First-principles data

pristine rhodium (111) substrate, surface Rh atom (bonded to 9 Rh, and to Cl and Ta of the adsorbate; 0.1 Å above the adsorbate-free surface's top heavy atom; one of 2 alike) beside the adsorbed product of the step TaCl5 → TaCl4* + Cl*, areal coverage of 1.01 per square nanometer by r2SCAN+rVV10 (remark: the product may have lower forms) => shortest bond length Rh-Rh 2.65 Å, longest bond length Rh-Rh 2.78 Å, bond length Rh-Cl (to the adsorbate) 2.44 Å, bond length Rh-Ta (to the adsorbate) 2.77 Å